First-principles data

When NiCu3 [Pmmm] is calculated with PBEsol, the computed band gap is 0.00 eV. In the lab, Cu0.75Ni0.25 (alloy, Fm-3m) shows a band gap of 0 eV (metallic, no gap).

We ran HSE06 on NaBiOTe [P4/nmm, tetragonal] and found that its formation enthalpy is -0.76 eV atom⁻¹.

When Hg$_3$S$_2$Se [C2/c, monoclinic] is calculated with LDA (VWN), the computed band gap is 1.17 eV.

We ran HSE06 on MnTe [Cmc2$_1$, orthorhombic] (uniaxial strain ε = +1.6% along [100]) and found that its computed band gap is 3.00 eV. Experiment gives unstrained MnTe (NiAs type, P63/mmc) a band gap of 1.3 eV.

When InCdVBr$_6$ [P312, trigonal] is calculated with r2SCAN, the density is 4.669 g/cm^3, the average distance from each atom to its closest neighbor is 2.671 Å, the lattice parameter a is 6.918 Å, the unit cell dimension c is 6.501 Å and the average distance from the Cd site to its 6 nearest neighbors is 2.769 Å.

We ran rMS-RPBEl on Cs$_3$AgAuCl$_2$Br$_3$ [I4mm, tetragonal] and found that its electron band mass is 0.51 mₑ.

When Mg$_3$Pt$_2$Au [P4/mmm, tetragonal] ((110) plane strained biaxially by -0.75%) is calculated with PET-OMAD-S (machine-learned potential) (remark: without LO-TO splitting), the maximum zone-center phonon frequency (no LO-TO splitting) is 314 cm⁻¹.

We ran r2SCAN on orthorhombic NiGe [Pnma] (-1% uniaxial strain along [001]) and found that its computed band gap is 0.00 eV.

We ran PET-OMat-S+D3(BJ) (machine-learned potential) on CaAgSI [R-3m, rhombohedral] and found that its G$_{Hill}$ is 15.79 GPa, its Young's modulus (Voigt–Reuss–Hill average) is 40.91 GPa, its C11 is 65.55 GPa, its C12 is 27.98 GPa, its C13 is 18.45 GPa and its C33 is 46.04 GPa.

We ran PBEsol on RbK2YI6 [R-3] and found that its incompressibility is 10 GPa.

We ran PBEsol on PdCuGa$_2$ [P4/mmm, tetragonal] (remark: without LO-TO splitting) and found that its maximum zone-center phonon frequency (no LO-TO splitting) is 204 cm⁻¹.

We ran r2SCAN on SnSi$_6$C [P-42m, tetragonal] ((001) plane strained biaxially by -1.2%) and found that its E(ε) − E(0) is 3.243 meV per atom and its mean biaxial stress (tension positive) is -2.339 GPa.